First-principles data

At the hybrid DFT (HSE06) level, cubic perovskite CaNbO3 (remark: doubtful: it includes the strain energy of another functional's geometry) shows a ΔHf of -2.77 eV atom⁻¹.
At the DFT (PBEsol) level, Cr2Fe4CoRu (space group P-4m2) (1 + 1 superlattice) (remark: doubtful) shows a ΔHf of 0.10 eV atom⁻¹.
According to DFT (LDA), TiNiGeSi (space group #6) (remark: doubtful: it includes the strain energy of another functional's geometry) has a ΔHf of -0.46 eV atom⁻¹.
At the TM level, YGaGe2 (space group #123) (remark: doubtful: it includes the strain energy of another functional's geometry) shows a ΔHf of -0.56 eV atom⁻¹.
According to DFT (r2SCAN), CaAu3Ga (space group #107) has a ΔHf of -0.55 eV atom⁻¹.
At the DFT (PBEsol) level, MoWBC2 (space group #25) ((2,2) superlattice) shows a ΔHf of 0.28 eV atom⁻¹.
According to DFT (LDA), CuAgAlFeS4 (space group I-4) (1 + 1 superlattice) (remark: not the ground state; doubtful: it includes the strain energy of another functional's geometry) has a ΔHf of -0.56 eV atom⁻¹.
At the DFT (r2SCAN) level, AgAu2InBi2 (space group #115) shows a ΔHf of -0.03 eV atom⁻¹.